Simulation summary

Calculations on an O atom (bonded to 1 Ga and 2 Zn; 3.47 Å from the defect) at an O vacancy holding two H (charge +2; as one H on metal and a hydroxyl; the missing O was bonded to 1 Ga and 3 Zn; nearest metals Zn at 1.8 Å, Zn at 1.9 Å, Zn at 2.7 Å, Ga at 3.1 Å and In at 3.4 Å) in amorphous InGaZnO4 with HSE06 on r2SCAN geometries (remark: such values missed their lab check; a learned potential made the glass) yield an oxygen-17 quadrupolar coupling C_Q of -3.35 MHz.